Simulation summary

Task: estimate the r2SCAN+D3(BJ) result for the (001) surface of scheelite-type ScVO4 [I41/a] (10.5 Å film).
Answer: electron affinity 5.3 eV

Task: estimate the PBEsol result for a (110) slab of ScZrRuIr [F-43m, cubic] (11.4 Å slab).
Answer: work function 4.2 eV